Crystal; Symmetry; Functional; Median photon energy of the optical transitions [eV]
YbTlF₃; Pm3̄m; HSE06+BSE; 6.883
LaInGe₂O₇; C2/m; DFT (r2SCAN); 10.05